magnesium mercury cadmium sulfide MgHgCd2S4 [I-42m, tetragonal], (110) facet
functional: HSE06, as a correction to r2SCAN+rVV10
ionization energy (HSE06): 6.69 eV
depth of the HSE06 conduction band edge below the vacuum level at the most stable surface: 4.40 eV

samarium cobalt silicide SmCo2Si2 [I4/mmm, tetragonal], (001) facet, nonmagnetic calculation
functional: PBEsol
work function Φ: 2.24 eV